Au3La3Sb2AsH3 [R3, no. 146] was studied in DFT (PBEsol), where its transverse acoustic velocity v_T in polycrystalline form equals 2.181 km s⁻¹ and its θ_D from the mean sound velocity equals 268.7 K.